First-principles data

## Ta$_{2}$N [P$\bar{3}$m1, trigonal], unsupported nanowire of diameter 0.58 nm with its axis along [2$\bar{1}$$\bar{1}$0], made, longitudinal transport at 300 K, one 6-atom Ta$_{4}$N$_{2}$ unit per period, from projections onto atom-centered spheres
r2SCAN meta-GGA results
remark: magnetic here, unlike the bulk, perhaps spuriously
ballistic conductance projected onto the under-coordinated atoms, normalised to the total: 58.0 %

## NbAs [I4$_{1}$md, tetragonal], freestanding (100) thin film (t = 0.69 nm), 4 layers of atoms, upper face decorated with ordered nitrogen adatoms (2.4 nm⁻²), J ∥ [010], T = 300 K, decomposed by projected weight in spheres around the atoms
r2SCAN meta-GGA results
remark: magnetic here, unlike the bulk, perhaps spuriously; functionals differ widely on its moments
ballistic conductance projected onto the N adsorbate, normalized to the total: 1.0 %
fraction of the ballistic conductance carried by layer 1 from the top (Nb/As): 26.5 %
fraction of the ballistic conductance carried by layer 2 from the top (Nb/As): 17.0 %
fraction of the ballistic conductance carried by layer 3 from the top (Nb/As): 21.4 %
fraction of the ballistic conductance carried by layer 4 from the top (Nb/As): 34.2 %

## Ru2Al3 [I4/mmm], free-standing 1.21 nm diameter [110] nanowire, 37 atoms per repeat, as Al22Ru15, 300 K, current along the wire, by projection on atomic spheres
r2SCAN meta-GGA results
remark: magnetic here, unlike the bulk, perhaps spuriously; functionals differ widely on its moments
ballistic conductance projected onto the under-coordinated atoms, normalised to the total: 90.0 %

## Ni2Si [Pnma], free-standing 0.76 nm diameter [001] nanowire, 30 atoms per repeat, as Ni20Si10, 300 K, current along the wire, by projection on atomic spheres
r2SCAN meta-GGA results
remark: magnetic here, unlike the bulk, perhaps spuriously
ballistic conductance projected onto the under-coordinated atoms, normalised to the total: 80.0 %

## TiN [Fm$\bar{3}$m, cubic], unsupported nanowire of diameter 1.84 nm with its axis along [110], made, longitudinal transport at 300 K, one 84-atom Ti$_{42}$N$_{42}$ unit per period, from projections onto atom-centered spheres
r2SCAN meta-GGA results
remark: magnetic here, unlike the bulk, perhaps spuriously; the k-mesh may miscount a channel
ballistic conductance projected onto the under-coordinated atoms, normalised to the total: 36.0 %

## TiSi$_{2}$ [Fddd, orthorhombic], freestanding (010) thin film (t = 1.24 nm), shortest axis a, longest axis c, slab of 18 atomic planes terminated by Si on both sides, cut 0.72 Å above the next Ti plane, top face carrying an ordered O layer at 4.9 atoms nm⁻², at 300 K with current in the [100] direction, resolved by projection onto atom-centred spheres
r2SCAN meta-GGA results
fraction of the ballistic conductance carried by layer 6 from the top (Si): 1.4 %
fraction of the ballistic conductance carried by layer 7 from the top (Si): 1.2 %
fraction of the ballistic conductance carried by layer 8 from the top (Ti): 10.7 %
fraction of the ballistic conductance carried by layer 9 from the top (Si): 1.2 %
fraction of the ballistic conductance carried by layer 10 from the top (Si): 1.4 %
fraction of the ballistic conductance carried by layer 11 from the top (Ti): 12.5 %

## TaN [Fm$\bar{3}$m, cubic], unsupported nanowire of diameter 0.74 nm with its axis along [100], made, longitudinal transport at 300 K, one 18-atom Ta$_{9}$N$_{9}$ unit per period, from projections onto atom-centered spheres
r2SCAN meta-GGA results
ballistic conductance projected onto the under-coordinated atoms, normalised to the total: 88.0 %

## Os$_{2}$Al$_{3}$ [I4/mmm, tetragonal], freestanding (101) thin film (t = 1.88 nm), 31 atomic planes thick, aluminum outermost on each side, initially 0.59 Å from the aluminum plane beneath, conduction along [010] at 300 K, decomposed by atomic-sphere weights
r2SCAN meta-GGA results
remark: magnetic here, unlike the bulk, perhaps spuriously; functionals differ widely on its moments
fraction of the ballistic conductance carried by layer 1 from the top (Al): 0.6 %
fraction of the ballistic conductance carried by layer 2 from the top (Al): 1.3 %
fraction of the ballistic conductance carried by layer 3 from the top (Os): 9.3 %
fraction of the ballistic conductance carried by layer 4 from the top (Os): 5.5 %
fraction of the ballistic conductance carried by layer 5 from the top (Al): 0.7 %
fraction of the ballistic conductance carried by layer 6 from the top (Al): 0.3 %

## PtAl [P213], free-standing 1.22 nm thick (100) film, 10 atomic layers, both faces Al/Pt-terminated and cut 0.92 Å above the next Al/Pt layer, with 4.2 N atoms/nm² adsorbed in an ordered layer on the top face, 300 K, current along the more conductive in-plane <100> axis, by projection on atomic spheres
r2SCAN meta-GGA results
remark: the adsorbed layer is unstable against desorbing as molecules
ballistic conductance projected onto the N adsorbate, normalized to the total: 4.0 %
fraction of the ballistic conductance carried by layer 1 from the top (Al/Pt): 11.1 %
fraction of the ballistic conductance carried by layer 2 from the top (Al/Pt): 7.9 %
fraction of the ballistic conductance carried by layer 3 from the top (Al/Pt): 9.6 %
fraction of the ballistic conductance carried by layer 4 from the top (Al/Pt): 8.5 %
fraction of the ballistic conductance carried by layer 5 from the top (Al/Pt): 8.2 %

## Al3Zr [I4/mmm], free-standing 2.8 nm thick (001) film, D023 structure, 19 atomic layers, both faces Al-terminated and cut 2.14 Å above the next Al/Zr layer, 300 K, current along [010], by projection on atomic spheres
r2SCAN meta-GGA results
fraction of the ballistic conductance carried by layer 1 from the top (Al): 6.9 %
fraction of the ballistic conductance carried by layer 2 from the top (Al): 1.4 %
fraction of the ballistic conductance carried by layer 3 from the top (Zr): 12.5 %
fraction of the ballistic conductance carried by layer 4 from the top (Al): 2.9 %
fraction of the ballistic conductance carried by layer 5 from the top (Zr): 10.5 %
fraction of the ballistic conductance carried by layer 6 from the top (Al): 1.3 %

## Mo$_{3}$Si [Pm$\bar{3}$n, cubic], unsupported nanowire of diameter 0.87 nm with its axis along [110], made, longitudinal transport at 300 K, one 28-atom Mo$_{21}$Si$_{7}$ unit per period, from projections onto atom-centered spheres
r2SCAN meta-GGA results
ballistic conductance projected onto the under-coordinated atoms, normalised to the total: 91.0 %

## TaSi2 [P6222], free-standing 1.13 nm thick (10-11) film, 29 atomic layers, both faces Si-terminated and cut 0.67 Å above the next Si layer, 300 K, current along [1-210], by projection on atomic spheres
r2SCAN meta-GGA results
fraction of the ballistic conductance carried by layer 19 from the top (Si): 1.1 %
fraction of the ballistic conductance carried by layer 20 from the top (Si): 0.8 %
fraction of the ballistic conductance carried by layer 21 from the top (Si): 1.1 %
fraction of the ballistic conductance carried by layer 22 from the top (Si): 1.3 %
fraction of the ballistic conductance carried by layer 23 from the top (Ta): 8.5 %
fraction of the ballistic conductance carried by layer 24 from the top (Ta): 7.0 %

## PdSi [Pnma, orthorhombic], freestanding (001) thin film (t = 1.84 nm), conduction along [010] at 300 K, partitioned by atomic-sphere projection weights, slab of 24 atomic layers cleaved to leave Si 0.73 Å above the underlying Pd plane on each face
r2SCAN meta-GGA results
fraction of the ballistic conductance carried by layer 1 from the top (Si): 4.4 %
fraction of the ballistic conductance carried by layer 2 from the top (Pd): 7.3 %
fraction of the ballistic conductance carried by layer 3 from the top (Pd): 5.8 %
fraction of the ballistic conductance carried by layer 4 from the top (Si): 2.2 %
fraction of the ballistic conductance carried by layer 5 from the top (Si): 2.0 %
fraction of the ballistic conductance carried by layer 6 from the top (Pd): 5.5 %

## Cu$_{2}$Al$_{3}$ [P$\bar{3}$m1, trigonal], freestanding (11$\bar{2}$0) thin film (t = 1.23 nm), 6-layer slab at 300 K, current in the [0001] direction, from site projections within atomic spheres
r2SCAN meta-GGA results
fraction of the ballistic conductance carried by layer 1 from the top (Al/Cu): 16.0 %
fraction of the ballistic conductance carried by layer 2 from the top (Al/Cu): 15.5 %
fraction of the ballistic conductance carried by layer 3 from the top (Al/Cu): 18.5 %

## NbSi$_{2}$ [P6$_{2}$22, hexagonal], unsupported nanowire of diameter 1.08 nm with its axis along [2$\bar{1}$$\bar{1}$0], made, longitudinal transport at 300 K, one 30-atom Nb$_{10}$Si$_{20}$ unit per period, from projections onto atom-centered spheres
r2SCAN meta-GGA results
remark: partly reconstructed from the ideal cut; magnetic here, unlike the bulk, perhaps spuriously; functionals differ widely on its moments; its moments gain little, and may vanish with more k-points; very sensitive to the Fermi level
ballistic conductance projected onto the under-coordinated atoms, normalised to the total: 85.0 %

## AuAl$_{2}$ [Fm$\bar{3}$m, cubic], freestanding (111) thin film (t = 1.73 nm), conduction along [10$\bar{1}$] at 300 K, partitioned by atomic-sphere projection weights, slab of 15 atomic layers cleaved to leave Al 0.87 Å above the underlying Au plane on each face
r2SCAN meta-GGA results
fraction of the ballistic conductance carried by layer 7 from the top (Al): 3.5 %
fraction of the ballistic conductance carried by layer 8 from the top (Au): 11.8 %

## Ni$_{2}$Al$_{3}$ [P$\bar{3}$m1, trigonal], freestanding (10$\bar{1}$0) thin film (t = 1.8 nm), 16 atomic layers thick, Al-terminated top and bottom, current in the [1$\bar{2}$10] direction at 300 K, site-projected within atomic spheres
r2SCAN meta-GGA results
fraction of the ballistic conductance carried by layer 7 from the top (Al): 1.0 %
fraction of the ballistic conductance carried by layer 8 from the top (Al/Ni): 9.9 %

## HfSi$_{2}$ [Cmcm, orthorhombic], freestanding (010) thin film (t = 3.89 nm), conduction along [001] at 300 K, partitioned by atomic-sphere projection weights, slab of 26 atomic layers cleaved to leave Si 2.10 Å above the underlying Hf plane on each face
r2SCAN meta-GGA results
fraction of the ballistic conductance carried by layer 1 from the top (Si): 9.0 %
fraction of the ballistic conductance carried by layer 2 from the top (Hf): 8.5 %
fraction of the ballistic conductance carried by layer 3 from the top (Si): 1.5 %
fraction of the ballistic conductance carried by layer 4 from the top (Si): 1.2 %
fraction of the ballistic conductance carried by layer 5 from the top (Hf): 5.1 %
fraction of the ballistic conductance carried by layer 6 from the top (Si): 2.0 %

## HfN [Fm$\bar{3}$m, cubic], freestanding (100) thin film (t = 0.68 nm), 3-layer slab at 300 K, current in the [011] direction, from site projections within atomic spheres
r2SCAN meta-GGA results
fraction of the ballistic conductance carried by layer 1 from the top (Hf/N): 28.5 %
fraction of the ballistic conductance carried by layer 2 from the top (Hf/N): 43.1 %